formula  system  theory  remark  result
hexafluorobutadiene adsorbed on fluorinated monoclinic HfO2(-111), with 18.3 F per nm²  adsorbed without dissociation, 0.76/nm²  rev-vdW-DF2//r²SCAN+rVV10  not checked against measurements; the surface is metastable, as it has a lower form  adsorption energy E_ads (negative = exothermic) -0.40 eV
hexafluorobutadiene adsorbed on hydroxylated monoclinic ZrO2(-111), with 4.5 bridging OH per nm²  coverage 0.75 per nm², intact  rev-vdW-DF2//r²SCAN+rVV10  not checked against measurements  adsorption energy E_ads (negative = exothermic) -0.96 eV
benzotriazole adsorbed on bare θ-TaN(0001), ending in Ta  adsorbed without dissociation, 1.12/nm²  rev-vdW-DF2  the same calculation in r2SCAN+rVV10 missed its lab check; the surface is metastable, as it has a lower form  adsorption energy E_ads (negative = exothermic) -4.88 eV
EtNH2 adsorbed on α-cristobalite SiO2(101) with 4.9 single silanols per nm²  adsorbed without dissociation, 0.61/nm²  rev-vdW-DF2//r²SCAN+rVV10  the same calculation in r2SCAN+rVV10 missed its lab check  adsorption energy E_ads (negative = exothermic) -0.88 eV
ClF3 adsorbed on Si(111), with one H on each top Si atom  coverage 0.87 per nm², intact  rev-vdW-DF2//r²SCAN+rVV10  not checked against measurements; at best metastable, as a reacted form is lower in r2SCAN+rVV10  adsorption energy E_ads (negative = exothermic) -0.39 eV
trifluoroacetylacetone (enol) adsorbed on β-Si3N4(0001) with 6.0 NH2 and 6.0 NH per nm²  adsorbed without dissociation, 0.67/nm²  RPBE-D3//r²SCAN+rVV10  not checked against measurements; at best metastable, as a reacted form is lower in r2SCAN+rVV10  adsorption energy E_ads (negative = exothermic) -0.53 eV
cyclic CH(SiCl3)CHCHCHCH adsorbed on the Si-terminated TiSi(210) surface (lattice parameters b < c < a)  -  optB88-vdW//rev-vdW-DF2  the same calculation in rev-vdW-DF2 missed its lab check  E_ads (negative if bound) -1.13 eV; formation energy (gas-phase reference states: HCl, SiH4, CH4, H2) 2.19 eV
acetone adsorbed on bare α-MoO3(010)  adsorbed without dissociation, 0.77/nm²  r²SCAN+rVV10  -  adsorption energy E_ads (negative = exothermic) -0.56 eV